a free-standing (011) film of 8 cation layers cut from antipolar orthorhombic (Pbca) HfO2, indexed on a 10.0 × 5.2 × 5.0 Å cell, with 3 H2O taken up on each face per 72 Å² cell | PBEsol on r2SCAN+rVV10 geometries (remark: the same calculation in r2SCAN+rVV10 missed its lab check) | surface energy per unit area (mean of both faces, relative to the crystal and free H2O at 0 K): 0.50 J/m^2 | [E(slab + n H2O) − E(bare slab) − n E(H2O)]/n: -1.951 eV
a free-standing (011) film of 6 cation layers cut from polar orthorhombic (Pca21) Hf0.5Zr0.5O2, polar axis c, Hf and Zr in alternate planes, with 3 H2O taken up on each face and 1 × (H⁺ taken off on the positive face and H⁺ added on the negative face) per 37 Å² cell | HSE06 on r2SCAN+rVV10 geometries (remark: not checked against measurements) | surface energy per unit area (mean of both faces, relative to the crystal and free H2O at 0 K): -0.09 J/m^2 | energy with respect to the bulk monoclinic (P21/c) phase and isolated H2O at 0 K: 33.5 meV per cation | bulk energy of the parent phase with respect to monoclinic P21/c bulk: 66.5 meV per cation | reaction energy per cell of the bare film taking up H2O (negative when exothermic): -8.461 eV
unsupported 6-cation-layer (010) slab cleaved from ferroelectric o-ZrO2 (Pca21), polar axis c, with 1 × (O replaced by 2 Cl) on each face per 27 Å² cell | HSE06 on r2SCAN+rVV10 geometries (remark: not checked against measurements) | surface energy per unit area (mean of both faces, relative to the crystal and free HCl and H2O at 0 K): 0.92 J/m^2 | E_rel w.r.t. bulk monoclinic P21/c, HCl(g) and H2O(g) at 0 K: 319.6 meV per cation | bulk energy of the parent phase with respect to monoclinic P21/c bulk: 62.7 meV per cation | ΔE_rxn per O exchanged for 2 Cl (clean-slab reference, HCl consumed, H2O formed, negative if favored): -1.379 eV | abs(E_vac(top face) − E_vac(bottom face)): 0.00 eV | IP − IP_bare (each from the bulk valence band edge and averaged over both faces): 1.28 eV